When Tl2AsBi in I-42d, tetragonal is calculated with r²SCAN+SOC, the DOS within ~0.2 eV of E_F is 0.137 states/eV per atom.